Simulation summary

DFT-r2SCAN gives a sheet of ZrSnS2TeSe (remark: doubtful) a workfunction of 5.88 eV.
DFT-r2SCAN gives a (100)-oriented surface of VZrP (Pnma, No. 62) (6.6 Å film) a workfunction of 4.58 eV.
DFT-PBEsol predicts that a (001)-oriented surface of CrB-type nickel monoboride (10.4 Å film) has a workfunction of 5.33 eV.
DFT-PBE predicts that a (010)-oriented surface of Ta₄ZrC₅ (Immm, No. 71) (6.8 Å film) has a workfunction of 3.36 eV. In the lab, Ta0.8Zr0.2C (alloy) shows a work function of 4.01 eV (polycrystal, 1800 K, effective work function for A = 120 A/cm2/K2, vacuum hot-pressed, thermionic emission).